DFT-LDA predicts that ZrCl4 (P2/c) (+2.4% shear strain between [001] and [010]) (remark: doubtful) has a harmonic mean of the directional hole effective masses of 1.436 m_0.

DFT (PBEsol) predicts that Sc3GaAlN5 (I4mm) (remark: doubtful: the gap is so narrow that the bands may be inverted) has a harmonic mean of the directional hole effective masses of 0.304 m_0.

PBE+rVV10L+U predicts that HfSi3O8 (C2) (remark: doubtful) has a harmonic mean of the directional hole effective masses of 3.485 m_0.

PBE+D3(BJ) gives ZnMgO2 (Pmn21) (+3% uniaxial strain along [010], other dimensions held) (remark: doubtful) a harmonic mean of the directional hole effective masses of 0.950 m_0.

LAK predicts that HfP2S6 (Fdd2) has a harmonic mean of the directional hole effective masses of 1.671 m_0.

DFT-LDA gives ZnKCO3F (P-6m2) (remark: doubtful) a harmonic mean of the directional hole effective masses of 2.345 m_0.

r2SCAN meta-GGA gives NbNaS2 (P63/mmc) (+3% biaxial strain in the (10-10) plane) a harmonic mean of the directional hole effective masses of 0.655 m_0, an energy difference ΔE with respect to the unstrained lattice of 15.63 meV atom⁻¹ and an average of the two in-plane principal stresses (tension taken as positive) of 4.674 GPa.

DFT (PBE) predicts that InZn2CuSe4 (I-42m) (at 0.5 GPa) (remark: doubtful: the gap is so narrow that the bands may be inverted) has a harmonic mean of the directional hole effective masses of 0.087 m_0.

r2SCAN meta-GGA gives HfGeO4 (I-4m2) a harmonic mean of the directional hole effective masses of 3.737 m_0.

DFT (PBEsol) predicts that Li7TaO6 (R3) (-0.75% uniaxial strain along [1-100]) has a harmonic mean of the directional hole effective masses of 1.143 m_0, an energy difference ΔE with respect to the unstrained lattice of 0.280 meV atom⁻¹ and a σ (uniaxial, tension positive) of -0.970 GPa.

AM05 gives YLiSeTe (P3m1) a harmonic mean of the directional hole effective masses of 0.359 m_0.

DFT (PBE) gives Al5P4As (R3m) a harmonic mean of the directional hole effective masses of 0.365 m_0.

DFT (PBE) gives TiZrPb2O6 (P4/mmm) a harmonic mean of the directional hole effective masses of 0.447 m_0.

mBJ gives Cd4ZnS3Se2 (R3m) (+2.4% biaxial strain in the (0001) plane) a harmonic mean of the directional hole effective masses of 0.588 m_0.

DFT-LDA predicts that KO3Br (R3m) (+4.5% shear strain between [0001] and [11-20]) has a harmonic mean of the directional hole effective masses of 0.777 m_0, an energy difference ΔE with respect to the unstrained lattice of 2.593 meV atom⁻¹ and a shear stress of 1.238 GPa.

PBE+D3 predicts that norsethite MgBaC2O6 (R-3m) (+2.25% biaxial strain in the (10-10) plane) (remark: doubtful) has a harmonic mean of the directional hole effective masses of 1.948 m_0.

PBEsol+U predicts that Ti2LuRbO6 (Amm2) has a harmonic mean of the directional hole effective masses of 1.433 m_0.

optB88-vdW gives Mg2LaTaO6 (R-3) (+2% biaxial strain in the (0001) plane) (remark: doubtful) a harmonic mean of the directional hole effective masses of 1.433 m_0.

DFT (PBE) gives Y2GeMoS8 (I-4m2) (remark: doubtful) a harmonic mean of the directional hole effective masses of 1.980 m_0.

DFT (PBEsol) predicts that WSnO5 (Pmn21) (-1.2% uniaxial strain along [001]) (remark: doubtful) has a harmonic mean of the directional hole effective masses of 2.534 m_0.

PBE+D3(BJ) gives SnSiC2 (P63mc) a harmonic mean of the directional hole effective masses of 0.479 m_0, a Voigt–Reuss–Hill shear modulus of 116.3 GPa, a Young's modulus (Voigt–Reuss–Hill average) of 279.8 GPa, an elastic modulus C11 of 321.4 GPa and an elastic modulus C12 of 83.21 GPa.

r2SCAN+D4 gives SrZnO2 (Pnma) a harmonic mean of the directional hole effective masses of 1.663 m_0.

r2SCAN meta-GGA gives Mg2Zn3O5 (Cm) (remark: doubtful) a harmonic mean of the directional hole effective masses of 0.856 m_0.

r2SCAN meta-GGA predicts that SiO2 (Imma) (+0.8% biaxial strain in the (100) plane) (remark: doubtful) has a harmonic mean of the directional hole effective masses of 1.882 m_0.

DFT (PBEsol) predicts that Na5Cl4Br (R-3m) (-2.4% biaxial strain in the (0001) plane) has a harmonic mean of the directional hole effective masses of 1.056 m_0, an energy difference ΔE with respect to the unstrained lattice of 4.426 meV atom⁻¹ and an average of the two in-plane principal stresses (tension taken as positive) of -1.128 GPa.

PBE+D3 gives CdMgGa4O8 (F-43m) (-1% biaxial strain in the (001) plane) (remark: doubtful) a harmonic mean of the directional hole effective masses of 1.057 m_0.

r2SCAN meta-GGA predicts that AlSc3N4 (P-43m) has a harmonic mean of the directional hole effective masses of 1.961 m_0.

LAK predicts that Si6GeC5 (P31m) has a harmonic mean of the directional hole effective masses of 0.527 m_0.

SCAN predicts that PbCu2O2 (C2/c) (remark: doubtful) has a harmonic mean of the directional hole effective masses of 1.721 m_0.

DFT (PBE) predicts that TaLiO3 (P4/mbm) (remark: doubtful) has a harmonic mean of the directional hole effective masses of 1.814 m_0.

DFT (PBEsol) predicts that MoTiLi2O6 (R3) has a harmonic mean of the directional hole effective masses of 1.940 m_0.

DFT (PBEsol) gives Ta3N5 (Imm2) (-3% biaxial strain in the (001) plane) a harmonic mean of the directional hole effective masses of 0.424 m_0, an energy difference ΔE with respect to the unstrained lattice of 37.29 meV atom⁻¹ and an average of the two in-plane principal stresses (tension taken as positive) of -18.32 GPa.